DFT results

- free-standing Hf0.5Zr0.5O2 slab (parent phase: tetragonal P42/nmc, orientation: (101), cation layers: 6), indexed on a 3.6 × 3.6 × 5.2 Å cell, Hf and Zr in alternate planes, bare, doped with 1 Ba for Hf and 1 O vacancy per 45 Å² cell, dopants in the outermost cation layer: r²SCAN+rVV10 (remark: this method missed its lab check; the doped film is only metastable; includes the doped film's leaving its phase with the dopants in the middle) segregation energy of Ba from the film's middle, negative if favorable -2.189 eV per Ba
- isolated slab with 6 metal-atom layers built from bulk P21/c HfO2 in the (001) orientation, 2×1 cell, bare, doped with 1 Ba for Hf and 1 O vacancy per 53 Å² cell, dopants in the second cation layer: LDA on r²SCAN+rVV10 geometries (remark: the same calculation in r2SCAN+rVV10 missed its lab check) segregation energy of Ba from the film's middle, negative if favorable -1.432 eV per Ba
- a free-standing (101) film of 6 cation layers cut from tetragonal (P42/nmc) ZrO2, indexed on a 3.6 × 3.6 × 5.2 Å cell, bare, doped with 1 Ba for Zr and 1 O vacancy per 45 Å² cell, dopants in the outermost cation layer: one-shot HSE06 on r²SCAN+rVV10 orbitals and geometries (remark: the same calculation in r2SCAN+rVV10 missed its lab check; includes the doped film's leaving its phase with the dopants in the middle) segregation energy of Ba from the film's middle, negative if favorable -2.261 eV per Ba